Simulation summary

DFT-HSE06 gives ordered AgInTe0.75Se1.25 (space group P1) a mixing enthalpy with respect to Pna21 AgInSe2 and Pna21 AgInTe2 of 10.13 meV/atom.